1. PtPI, sheet, +2% biaxial strain in its plane: GGA-PBEsol average distance from each atom to its closest neighbor 2.548 angstrom, vertical distance between the top and bottom atoms 2.949 angstrom, d$_{min}$(I–first shell) 2.788 angstrom, maximum distance from I to its first-shell neighbors 2.788 angstrom
2. SnGeTe4, sheet: GGA-PBE average distance from each atom to its closest neighbor 2.871 angstrom, vertical distance between the top and bottom atoms 3.577 angstrom, length of lattice vector a 3.950 angstrom, unit cell dimension b 6.969 angstrom, average Te-site bond length (3 nearest neighbors) 2.899 angstrom
3. MoSSe (P$\bar{3}$m1, No. 164), -1.5% [11$\bar{2}$0] uniaxial strain, lateral dimensions fixed: r2SCAN+D3(BJ) average distance from each atom to its closest neighbor 2.455 angstrom, d$_{min}$(Se–first shell) 2.505 angstrom, maximum distance from Se to its first-shell neighbors 2.514 angstrom
4. S$_{4}$Se$_{4}$Sn$_{3}$W, 2D sheet: DFT-LDA average distance from each atom to its closest neighbor 2.506 angstrom, vertical distance between the top and bottom atoms 3.526 angstrom, length of lattice vector a 7.276 angstrom, average Sn-site bond length (6 nearest neighbors) 2.741 angstrom
5. Mo$_{2}$S$_{5}$Se$_{3}$Ta$_{2}$ (Pm, No. 6), sheared by +3% between the [100] and [010] axes: PBE+D3(BJ) average distance from each atom to its closest neighbor 2.447 angstrom, d$_{min}$(Ta–first shell) 2.421 angstrom, maximum distance from Ta to its first-shell neighbors 2.590 angstrom
6. PtS$_{6}$TiZr, 2D sheet, both in-plane lattice constants changed by +3%: r²SCAN average distance from each atom to its closest neighbor 2.446 angstrom, vertical distance between the top and bottom atoms 2.737 angstrom, d$_{min}$(S–first shell) 2.424 angstrom, maximum distance from S to its first-shell neighbors 2.587 angstrom
7. CTi (Fm$\bar{3}$m, No. 225), with the lattice vectors of VC: GGA-PBE average distance from each atom to its closest neighbor 2.077 angstrom, average Ti-site bond length (6 nearest neighbors) 2.077 angstrom
8. beta-N$_{4}$Si$_{3}$, +3% [11$\bar{2}$0] uniaxial strain, lateral dimensions fixed: GGA-PBE average distance from each atom to its closest neighbor 1.759 angstrom, d$_{min}$(Si–first shell) 1.755 angstrom, maximum distance from Si to its first-shell neighbors 1.774 angstrom
9. AlAsInSb (Pmm2, No. 25), with the lattice vectors of InGaSbAs: GGA-PBE average distance from each atom to its closest neighbor 2.623 angstrom, average Al-site bond length (4 nearest neighbors) 2.619 angstrom
10. Cd$_{4}$Pb$_{3}$Sr$_{4}$Te$_{3}$ (Cm, No. 8), -4.5% biaxial strain in (001), no Poisson relaxation: GGA-PBE average distance from each atom to its closest neighbor 3.058 angstrom, d$_{min}$(Pb–first shell) 2.908 angstrom, maximum distance from Pb to its first-shell neighbors 3.151 angstrom
11. Ta4VC5 (I4/mmm), +3% uniaxial strain along [100], other dimensions held: GGA-PBE average distance from each atom to its closest neighbor 2.181 angstrom, d$_{min}$(V–first shell) 2.144 angstrom, maximum distance from V to its first-shell neighbors 2.252 angstrom
12. ScB2P3 (Cmcm), on the lattice of AlB2P3: rev-vdW-DF2 average distance from each atom to its closest neighbor 1.909 angstrom, average Sc-site bond length (3 nearest neighbors) 2.354 angstrom